Computed values

Formula & Case & Theory & Remark & Isotropic ²⁷Al hyperfine coupling a [MHz] & Axial ²⁷Al hyperfine coupling b (A∥ = a + 2b) [MHz] \\
\hline
w-AlN & Y_Al–Hf_Al complex, charge -1, spin 1, about Cs symmetry, nucleus: Al with 4 N at 1.80 to 1.92 Å, 3.27 Å from the atom with the most spin, mean of 2 alike & r²SCAN on HSE06 geometries & the isotropic part lacks core polarization & 17.9 & 0.90 \\